At the r2SCAN meta-GGA level, Bi4P4Te3S in Pm (remark: doubtful: it includes the strain energy of another functional's geometry) shows an energy of mixing from BiPTe and BiPS in the Pnma structure of 12.85 meV/atom.